First-principles data

Compound, Symmetry, Method, r2SCAN E_g w/ SOC [eV]
I2 O18 S5, No. 15, r2SCAN with spin–orbit coupling, 3.27